Calculations on GaHg2CuSe3S (space group No. 1) with HSE06 (remark: doubtful: it includes the strain energy of another functional's geometry) yield a configurational energy relative to the ordered Cm structure containing 67% unlike pairs of -11.23 meV per atom.
Calculations on HgCu2SiSeTe3 (space group No. 8) (Cm ordering, 50% unlike pairs) with WC (remark: doubtful: it includes the strain energy of another functional's geometry) yield a configurational energy relative to the ordered Cm structure containing 67% unlike pairs of 68.08 meV per atom.
Calculations on HgAg2SiSeTe3 (space group No. 8) (Cm ordering, 50% unlike pairs) with WC (remark: doubtful: it includes the strain energy of another functional's geometry) yield a configurational energy relative to the ordered Cm structure containing 67% unlike pairs of 78.85 meV per atom.
With r²SCAN, we obtain for Bi3Ga2AlCd3Te3 (space group No. 8) (Cm ordering, 56% unlike pairs) a configurational energy relative to the ordered Cm structure containing 67% unlike pairs of -0.174 meV per atom.
With HSE06, we obtain for CdCu2GeSeS3 (space group No. 1) (P1 ordering, 67% unlike pairs) a configurational energy relative to the ordered Cm structure containing 67% unlike pairs of 13.52 meV per atom.
Calculations on GaCd2LiSe3S (space group No. 8) (Cm ordering, 50% unlike pairs) with HSE06 yield a configurational energy relative to the ordered Cm structure containing 67% unlike pairs of 26.18 meV per atom.
Calculations on Pd4Ni2Co6Fe3 (space group No. 8) (Cm ordering, 33% unlike pairs) with PET-OMat-S (machine-learned potential) yield a configurational energy relative to the ordered Cm structure containing 67% unlike pairs of 8.650 meV per atom.
Calculations on HgLi2SiS3Se (space group No. 9) with PBEsol+D3(BJ) (remark: doubtful: it includes the strain energy of another functional's geometry) yield a configurational energy relative to the ordered Cm structure containing 67% unlike pairs of 9.743 meV per atom.
Calculations on Cs3PSeS2 (space group Cm) (Cm order with 33% unlike pairs) with PBEsol+D3 (remark: doubtful: it includes the strain energy of another functional's geometry) yield a configurational energy relative to the ordered Cm structure containing 67% unlike pairs of -0.455 meV per atom.
Calculations on Nb2TaSe6H3 (space group No. 9) with HSE06+D3 yield a configurational energy relative to the ordered Cm structure containing 67% unlike pairs of -0.010 meV per atom.
Calculations on Mg2AgGaTe3Se (space group P1) with PET-OMat-S (machine-learned potential) yield a configurational energy relative to the ordered Cm structure containing 67% unlike pairs of 6.847 meV per atom.
Calculations on HgZn2CdSe3Te (space group No. 9) with PBEsol yield a configurational energy relative to the ordered Cm structure containing 67% unlike pairs of 7.752 meV per atom.
Calculations on Cd2Zn3SeSTe3 (space group Cm) (Cm order with 56% unlike pairs) with Stillinger-Weber (force field) yield a configurational energy relative to the ordered Cm structure containing 67% unlike pairs of 0.342 meV per atom.
With HISS, we obtain for Nb2FeS6 (space group No. 8) (Cm ordering, 56% unlike pairs) (remark: doubtful: it includes the strain energy of another functional's geometry) a configurational energy relative to the ordered Cm structure containing 67% unlike pairs of -21.04 meV per atom.
With HSEsol, we obtain for NiCo2Fe3Mn6 (space group No. 8) (Cm ordering, 33% unlike pairs) (remark: doubtful: it includes the strain energy of another functional's geometry) a configurational energy relative to the ordered Cm structure containing 67% unlike pairs of -0.405 meV per atom.
Calculations on CdAg2SiSTe3 (space group No. 1) (P1 ordering, 67% unlike pairs) with HSE06 yield a configurational energy relative to the ordered Cm structure containing 67% unlike pairs of -8.975 meV per atom.
Calculations on Nb6Al2MgC3 (space group No. 8) (Cm ordering, 33% unlike pairs) with HSE06 (remark: doubtful: it includes the strain energy of another functional's geometry) yield a configurational energy relative to the ordered Cm structure containing 67% unlike pairs of 5.935 meV per atom.
Calculations on Cu2MgSiSSe3 (space group No. 8) (Cm ordering, 50% unlike pairs) with SevenNet-l3i5 (machine-learned potential) yield a configurational energy relative to the ordered Cm structure containing 67% unlike pairs of 16.35 meV per atom.
With PBEsol, we obtain for Zn2HgMgTeSe3 (space group No. 1) a configurational energy relative to the ordered Cm structure containing 67% unlike pairs of -6.403 meV per atom.
Calculations on HgLi2SiSSe3 (space group No. 1) (P1 ordering, 67% unlike pairs) with PBEsol yield a configurational energy relative to the ordered Cm structure containing 67% unlike pairs of -0.716 meV per atom.
Calculations on MgAg2SiTeSe3 (space group Cm) (Cm order with 50% unlike pairs) with r²SCAN yield a configurational energy relative to the ordered Cm structure containing 67% unlike pairs of 84.58 meV per atom.
With HSE06, we obtain for Ag2CdSnSTe3 (space group P1) a configurational energy relative to the ordered Cm structure containing 67% unlike pairs of -6.111 meV per atom.